DFT results

1. BSe [R-3m, No. 166]: HSE06+D3 net magnetic moment 0.0 μB/atom